{"formula": "orthorhombic Sn2ReMoS8", "sg": "Pmm2", "xc": "PBE+D3(BJ)", "lattice constant a [Å]": 3.297, "lattice constant b [Å]": 11.79, "lattice constant c [Å]": 6.217}
{"formula": "BiAlO3", "sg": "R3m", "measured": "BiAlO3 (perovskite, R3c): density 8.201 g/cm³ (from unit-cell volume)", "xc": "DFT-PBE", "lattice constant a [Å]": 5.421, "lattice constant c [Å]": 6.803, "density [g/cm³]": 8.172, "mean distance to the nearest neighbour [Å]": 1.958, "mean distance from Bi to its 3 nearest neighbours [Å]": 2.277}
{"formula": "TaWMoN3", "sg": "P3m1", "case": "O substituting for N (next to 3 Mo and 3 Ta), 1 in 12", "xc": "DFT-PBE", "lattice constant a [Å]": 2.912, "lattice constant c [Å]": 8.765, "mean distance from the doped site to its 6 nearest neighbours [Å]": 2.338, "change in volume per atom [%]": 1.935}
{"formula": "trigonal Sn2S2SeTe", "sg": "P3m1", "case": "Br-for-S substitution (site 3 of 4), 1 of 12 replaced", "xc": "PBE+D3(BJ)", "lattice constant a [Å]": 3.829, "lattice constant c [Å]": 24.22, "mean distance from the doped site to its 3 nearest neighbours [Å]": 2.918, "change in volume per atom [%]": 2.057}